At the ωB97M-V//r2SCAN+rVV10 level, the reaction O-H* + Hf(MeCp)2Me(OMe) → O-Hf(MeCp)2(OMe)* + CH4 (Hf(MeCp)2Me(OMe) = methoxo(methyl)bis(methylcyclopentadienyl)hafnium) at a full inhibitor layer of (dimethylamino)trimethylsilane (bound by SiMe3(NMe2) + H* → SiC3H9* + C2H7N; 2.8 per nm²), less one molecule per cell, on amorphous SiO2 with 4.1 OH per nm² (1.45 nm² cell) (remark: not checked against measurements; one patch of a glass that a learned potential made; the slab has a lower form) shows a transition-state energy relative to the separated reactants of 0.26 eV, a transition-state energy relative to the adsorbed state of 1.39 eV, a ΔE$_{TS}$, inhibited minus uninhibited surface, each at its best site of 0.87 eV, a final-state energy with products adsorbed, relative to reactants at infinite separation of -2.07 eV and a ΔE$_{r}$ for non-interacting reactants going to non-interacting products of -1.92 eV.
According to HSE06 on r2SCAN geometries, an H atom (neighbours Zn at 1.79 Å (which has 3 O), In at 1.94 Å (5 O); nearest O at 2.73 and 2.86 Å) at an O vacancy holding one H (charge +1; as H on metal; the missing O was bonded to 1 In, 1 Ga and 1 Zn; nearest metals Zn at 1.8 Å, In at 2.0 Å, Ga at 2.8 Å, Zn at 3.0 Å and Zn at 3.3 Å) in low-density amorphous InGaZnO$_{4}$ (5.24 g/cm³) (remark: such values missed their lab check, which had only other elements; a learned potential made the glass; the structure isn't a minimum in HSE06) has a ²H QCC (C_Q) of 0.058 MHz and a quadrupole asymmetry parameter η of 0.09.